1. monoclinic ScIBr (#11), ultrathin sheet, 1 layer: DFT-LDA (remark: doubtful: the cells may differ in a second way, such as a distortion that only some of them made, so their differences needn't come from the stated change) DOS near E<sub>F</sub> (about ±0.2 eV) 0.755 states/eV per atom
2. Fe2Co3Ni2, (100) film, about 8 Å thick (on the ordered crystal's own axes), with Ru for the outermost Fe: HSE06 hybrid DFT net magnetization 1.8 μB per atom
3. orthorhombic MgTe<sub>2</sub>(0 1 0) surface (#58), 7.0 Å film: DFT (PBEsol) surface energy γ 0.3 J/m²
4. 2H-CrS<sub>2</sub>, Bi<sub>Cr</sub>, 1 in 8: HSE12s (remark: doubtful: the moment doesn't fit the electron count, so bands are partly filled on this k-mesh) calculated energy of the lowest unoccupied state relative to the highest occupied state 0.000 eV, net μ<sub>spin</sub> per cell 15.5 Bohr magnetons, maximum local spin moment 3.019 Bohr magnetons
5. BaCa2ZnSe4 (Cmcm): MACE-MPA-0 (machine-learned potential) formation energy from the elements -1.7 eV atom⁻¹
6. trigonal BaRhBiO<sub>6</sub> (#149): sX-LDA maximum local spin moment 1.344 Bohr magnetons
7. rhombohedral Mg<sub>2</sub>SeTe(11-20) surface (#160), 15.3 Å film: revTPSS EA 3.3 eV
8. tetragonal Ti<sub>3</sub>IrRh<sub>2</sub> (#123), Nb<sub>Ti</sub> (next to 8 Rh and 4 Ti), 1 in 12: r2SCAN+D3(BJ) DOS near E<sub>F</sub> (about ±0.4 eV) 0.890 states/eV per atom